Calculated properties

Task: estimate the r²SCAN result for intermetallic La3YIn2 (space group Pmc21).
Answer: absorption of a small sphere in water (400 to 700 nm) 18 μm²/μm³ and absorption of a small sphere in water (700 to 1350 nm) 4.5 μm²/μm³

Task: estimate the r2SCAN+U shifted to the HSE06 gap result for barium copper iron fluoride (Ba2Cu2FeF11) (space group P32).
Answer: refractive index at 589 nm (across c) 1.55 and refractive index at 589 nm (along c) 1.53

Q: What does r2SCAN+rVV10 shifted to the HSE06 gap give for cesium strontium yttrium chloride (CsSrYCl6) (space group P312)?
A: The refractive index at long wavelengths is 1.59, the electronic permittivity is 2.53, the refractive index at 589 nm is 1.61, the birefringence at long wavelengths is 0.009, the birefringence at 589 nm is 0.010 and the Abbe number is 45.

Task: estimate the r²SCAN result for intermetallic MoCr2MnAl2 (space group P4mm).
Answer: quadrupole coupling size (Mn) 6.03 MHz and highest NQR line (Mn) 1.81 MHz

Q: What does r2SCAN+rVV10 give for calcium tin telluride (CaSn2Te3) (space group P-3m1)?
A: The elastic constant (C11) is 78.5 GPa, the elastic constant (C12) is 20.3 GPa, the elastic constant (C13) is 33.6 GPa, the elastic constant (C33) is 68.9 GPa, the elastic constant (C44) is 42.4 GPa and the elastic constant (C14) is 18.0 GPa.

Task: estimate the HSE06 result for rubidium sodium lithium bromide (RbNaLiBr3) (space group C2/m).
Answer: calculated least direct gap 5.36 eV, calculated band gap with spin-orbit coupling 5.21 eV and calculated least direct gap with spin-orbit coupling 5.21 eV

Task: estimate the r²SCAN result for intermetallic Sr3PtSn3 (space group C2/m).
Answer: plasma frequency 2.71 eV, rms Fermi velocity 5.15 ×10⁵ m/s, resistivity times mean free path 36.6 ×10⁻¹⁶ Ω m², lowest plasma frequency 1.80 eV, highest plasma frequency 3.64 eV and resistivity times mean free path along best axis 21.1 ×10⁻¹⁶ Ω m²

Task: estimate the r2SCAN+rVV10 result for cadmium aluminum chloride (CdAlCl4) (space group P-1).
Answer: electrons per atom (filled shells, Cd 4d) 10, band centre from the valence band top (filled shells, Cd 4d) -7.44 eV, electrons per atom (filled shells, Al 3p) 1.5, electrons per atom (filled shells, Cl 3p) 5.5 and band centre from the valence band top (filled shells, Cl 3p) -3.08 eV

Q: What does r²SCAN give for intermetallic TiPdZn2 (space group F-43m)?
A: The reflectance (450 nm) is 40 %, the reflectance (550 nm) is 46 %, the reflectance (633 nm) is 52 % and the reflectance (650 nm) is 53 %.

Task: estimate the r2SCAN+U result for NiFeCrO4 (space group P4122).
Answer: mean Bader basin volume (Ni) 8.4 Å³, mean Bader basin volume (Fe) 9.6 Å³, mean Bader basin volume (Cr) 7.4 Å³ and mean Bader basin volume (O) 11.6 Å³

Q: What does r²SCAN give for intermetallic Pt5In (space group C2/m)?
A: The unscreened plasma energy of free electrons is 5.30 eV, the least unscreened plasma energy over polarisations is 4.11 eV, the lowest plasmon is 23.61 eV, the plasmonic quality −ε1/ε2 at 633 nm is 0.67, the sunlight absorbed by an opaque piece is 29 % and the daylight through a 10 nm film is 23 %.

Task: estimate the r²SCAN result for magnesium zinc oxide (Mg3ZnO4) (space group Cmmm).
Answer: mean electron effective mass 0.34 electron masses